compound  space group  system  theory  remark  result
calcium zinc antimonide (CaZn2Sb2)  P-3m1  v_Zn  r2SCAN+rVV10 with HSE06 band edges  -  (0/-1) thermodynamic transition level above the valence band edge 0.01 eV; (0/-1) thermodynamic transition level below the conduction band edge 0.49 eV; (-1/-2) thermodynamic transition level above the valence band edge 0.04 eV; (-1/-2) thermodynamic transition level below the conduction band edge 0.47 eV
Li2Pt(IO3)6  P3  interstitial H  HSE06  further charges may be stable  (+1/0) thermodynamic transition level above the valence band edge 2.41 eV; (+1/0) thermodynamic transition level below the conduction band edge 1.13 eV; (0/-1) thermodynamic transition level above the valence band edge 2.59 eV; (0/-1) thermodynamic transition level below the conduction band edge 0.94 eV
cesium erbium zinc selenide (CsErZnSe3)  Cmcm  Mn_Zn  HSE06  4f levels left out  (0/-1) thermodynamic transition level above the valence band edge 3.05 eV; (0/-1) thermodynamic transition level below the conduction band edge 0.00 eV
cubic Sc2O3  Ia-3  v_Sc, site 8a at 0 0 0  HSE06  further charges may be stable  (+3/+2) thermodynamic transition level above the valence band edge 0.21 eV; (+3/+2) thermodynamic transition level below the conduction band edge 5.50 eV; (+2/+1) thermodynamic transition level above the valence band edge 0.75 eV; (+2/+1) thermodynamic transition level below the conduction band edge 4.96 eV; (+1/0) thermodynamic transition level above the valence band edge 1.33 eV; (+1/0) thermodynamic transition level below the conduction band edge 4.39 eV
tin sulfide (SnS2)  Fd-3m  P_S  HSE06  further charges may be stable  (+3/-1) thermodynamic transition level above the valence band edge 1.17 eV; (+3/-1) thermodynamic transition level below the conduction band edge 0.90 eV
Rh2O3  Pbcn  Mn on Rh's site  HSE06  further charges may be stable  (+1/0) thermodynamic transition level above the valence band edge 0.26 eV; (+1/0) thermodynamic transition level below the conduction band edge 2.28 eV; (0/-1) thermodynamic transition level above the valence band edge 1.35 eV; (0/-1) thermodynamic transition level below the conduction band edge 1.19 eV
magnesium mercury zinc selenide (Mg2HgZnSe4)  I-42m  N_Se  r2SCAN+rVV10 with HSE06 band edges  -  (+1/-1) thermodynamic transition level above the valence band edge 0.48 eV; (+1/-1) thermodynamic transition level below the conduction band edge 1.65 eV
InGaS3  Cmc2_1  Tb substituting for In  HSE06  4f levels left out  (+2/0) thermodynamic transition level above the valence band edge 0.20 eV; (+2/0) thermodynamic transition level below the conduction band edge 2.57 eV